First-principles data

TlBa2PaO6 (space group P21/c) by DFT-r2SCAN → energy required to liberate one O2 molecule 3.04 eV per molecule